Calculations on an iridium interstitial (Irᵢ) in α-quartz SiO₂ (P3₂21, no. 154) (charge +1, spin 1, about C2 symmetry, nucleus: Ir with 2 O at 2.08 Å, part of the defect and with the most spin) with HSE06 (remark: transition-metal guests' couplings missed their lab check; the orbital term is left out, and may be large; the isotropic part lacks core polarization; in a test radical the isotropic part was over 25% off the all-electron value) yield an axial ¹⁹³Ir hyperfine coupling b (A∥ = a + 2b) of 3.42 MHz. Calculations on interstitial Ir in diamond cubic Si (Fd-3m) (charge 0, spin 1/2, about Cs symmetry, nucleus: Ir with 6 Si at 2.33 to 2.44 Å, part of the defect, 2.33 Å from the atom with the most spin) with HSE06 (remark: transition-metal guests' couplings missed their lab check; the orbital term is left out, and may be large; the isotropic part lacks core polarization; in a test radical the isotropic part was over 25% off the all-electron value) yield an axial ¹⁹³Ir hyperfine coupling b (A∥ = a + 2b) of -5.22 MHz. Calculations on an iridium substitutional on gallium (Ir(Ga)) in InGaZnO₄ (P2/m, no. 10) (Ga and Zn ordered in rows, charge +1, spin 1/2, about Cs symmetry, nucleus: Ir with 5 O at 1.89 to 2.06 Å, part of the defect and with the most spin) with r²SCAN on HSE06 geometries (remark: transition-metal guests' couplings missed their lab check; the orbital term is left out, and may be large; the isotropic part lacks core polarization; in a test radical the isotropic part was over 25% off the all-electron value) yield an axial ¹⁹³Ir hyperfine coupling b (A∥ = a + 2b) of -20.9 MHz.